First-principles data

Calculations on hexagonal tungsten digermanide (P6222, hexagonal) with r2SCAN yield a calculated band gap of 0.00 eV. With PBEsol+D3(BJ), we obtain for tetragonal Ga2Se2Te (I41md, tetragonal) (+1% equibiaxial strain in (100)) (remark: doubtful: the result may owe much to the strain of another method's geometry) a calculated band gap of 1.62 eV. With HSE06, we obtain for orthorhombic Ta3O8 (Pmma, orthorhombic) (+1.5% [010] uniaxial strain) a calculated band gap of 0.00 eV. Calculations on monoclinic Nb2BiO6 (C2/m, monoclinic) with HSE06 yield a calculated band gap of 0.00 eV. Calculations on rhombohedral Hg3Zn4S3Te4 (R3m, rhombohedral) with PBEsol yield a calculated band gap of 0.00 eV. With PBEsol+SOC, we obtain for tetragonal Pu3Si2 (P4/mbm, tetragonal) a calculated band gap of 0.00 eV. With r2SCAN, we obtain for BaPbAg2Te2F2 (P4mm) a calculated band gap of 1.42 eV. With HSE06+D3(BJ), we obtain for orthorhombic silicon(II) sulfide (Cmc21, orthorhombic) (+0.75% [100] uniaxial strain) (remark: doubtful: the cells may differ in a second way, such as a distortion that only some of them made, so their differences needn't come from the stated change) a calculated band gap of 0.64 eV.